| formula | symmetry | theory | result |
|---|---|---|---|
| MgV3(SO4)6 | P1 | r2SCAN+U | net magnetization 0.13 T |
| Ti3AgN | Cmcm | r²SCAN | closest Ti–N contact distance 2.05 Å; closest Ti–Ag contact distance 2.75 Å |
| BiAlO3 | P2_1/c | r²SCAN | average net Bader charge per Bi atom 1.95 e; average net Bader charge per Al atom 2.57 e; average net Bader charge per O atom -1.50 e |
| YMg6Ni6 | Immm | r²SCAN | reflectance at a wavelength of 450 nm 49 %; reflectance at a wavelength of 550 nm 56 %; reflectance at a wavelength of 633 nm 65 %; reflectance at a wavelength of 650 nm 66 % |